DFT results

TaWN (R3m), 1 + 1 superlattice by DFT (LDA) → V/N 12.3 Å3/atom